Compound, Symmetry, System, Method, Remark, E_surf [J/m2]
As₂CsFe₂, I4/mmm, "(101) slab, slab thickness = 7.2 Å", PW91, doubtful: it includes the strain energy of another functional's geometry, 0.67
TiNbSi4, Amm2, "(010) surface, 7.0 Å film", GGA-PBEsol, -, 2.05